First-principles data

| Compound | Space group | System | Theory | Remark | Result |
|---|---|---|---|---|---|
| TiAlBaLaO6 | F-43m | constrained to the LaPbAlTiO6 lattice | SCAN | doubtful | directionally averaged hole effective mass (harmonic mean) 1.075 m_0 |
| Sb2STe2 | - | sheet | PW91 | - | directionally averaged hole effective mass (harmonic mean) 1.823 m_0 |
| BiLiCs2Br6 | Fm-3m | uniaxially strained by -0.5% along [111] | PBE+D3 | doubtful | directionally averaged hole effective mass (harmonic mean) 1.165 m_0 |
| cubic ZnKF3 | - | - | PBEsol | doubtful | directionally averaged hole effective mass (harmonic mean) 1.098 m_0 |
| anti-K2NiF4-type Ca4As2O | - | uniaxially strained by +1% along [001] | PBE | - | directionally averaged hole effective mass (harmonic mean) 0.344 m_0 |
| GaInN2 | P3m1 | - | PBE | doubtful: the gap is so narrow that the bands may be inverted | directionally averaged hole effective mass (harmonic mean) 0.095 m_0 |
| B4N3P | Pmm2 | - | GFN1-xTB (tight binding) | doubtful | directionally averaged hole effective mass (harmonic mean) 0.534 m_0 |
| CuLi2TeS3I | Cm | +2% equibiaxial strain in (010) | GLLB-SC | doubtful: the k-points may have missed a band edge, or a crossing of bands | directionally averaged hole effective mass (harmonic mean) 0.873 m_0 |
| tetragonal YOCl | P4/nmm | +1.5% equibiaxial strain in (001) | rev-vdW-DF2 | doubtful | directionally averaged hole effective mass (harmonic mean) 0.936 m_0 |
| ordered CuIn0.75Ga0.25O2 | P2/m | at 3 gigapascals | PBE | doubtful | directionally averaged hole effective mass (harmonic mean) 1.291 m_0 |
| AlLa3O6 | P3m1 | - | PBE | doubtful | directionally averaged hole effective mass (harmonic mean) 5.284 m_0 |
| BiAsN2F2 | C2/c | - | PBE+D3(BJ) | doubtful: the k-points may have missed a band edge, or a crossing of bands | directionally averaged hole effective mass (harmonic mean) 0.697 m_0 |
| ordered WSe1.5Te0.5 | P3m1 | - | r2SCAN | - | directionally averaged hole effective mass (harmonic mean) 0.988 m_0 |
| ordered SrZr0.5Ti0.5O3 | Amm2 | - | PBEsol | doubtful | directionally averaged hole effective mass (harmonic mean) 1.313 m_0 |
| Ge2Si | I-4m2 | -1% biaxial strain in the (110) plane | rev-vdW-DF2 | - | directionally averaged hole effective mass (harmonic mean) 0.096 m_0; strain energy 1.935 meV/atom; mean biaxial stress (tension positive) -1.388 GPa |
| ZnHg2Te3 | C2 | - | PBE+D3(BJ) | doubtful | directionally averaged hole effective mass (harmonic mean) 0.426 m_0 |
| Na2TaNbO6 | P4/mmm | - | LDA | doubtful | directionally averaged hole effective mass (harmonic mean) 1.804 m_0 |
| ZnSrH2F2 | Cmmm | - | PBEsol | - | directionally averaged hole effective mass (harmonic mean) 0.394 m_0 |
| ordered CsI0.5Br0.5 | P4/mmm | - | PBE | - | directionally averaged hole effective mass (harmonic mean) 1.311 m_0; G_VRH 5.67 GPa; Hill-averaged Young's modulus 14.50 GPa; elastic tensor component C11 23.91 GPa; elastic tensor component C12 4.31 GPa |
| ZrSnS3Se | P3m1 | - | GLLB-SC | - | directionally averaged hole effective mass (harmonic mean) 0.386 m_0 |
| ordered Cs0.5Li0.5AuCl3 | I-4m2 | - | r2SCAN | - | directionally averaged hole effective mass (harmonic mean) 0.198 m_0 |
| ordered Cs0.5Rb0.5Cl0.5I0.5 | P4mm | - | PBEsol | doubtful | directionally averaged hole effective mass (harmonic mean) 1.220 m_0 |
| ScTaO4 | Cmc21 | - | PBEsol | doubtful | directionally averaged hole effective mass (harmonic mean) 1.436 m_0 |
| AlGa2SbAs2 | I-4m2 | - | LDA | - | directionally averaged hole effective mass (harmonic mean) 0.079 m_0 |